DFT results

| Compound | System | Method | Remark | ¹⁷O NMR quadrupolar coupling parameter C_Q [MHz] | Asymmetry η<sub>Q</sub> of the quadrupole coupling tensor |
|---|---|---|---|---|---|
| low-density amorphous InGaZnO<sub>4</sub> (5.53 g/cm³) | O atom (bonded to 1 In and 2 Ga at 1.83 to 2.14 Å), quenched sample no. 6, free of defects | r2SCAN meta-GGA | such values missed their lab check; a learned potential made the glass | 5.12 | 0.47 |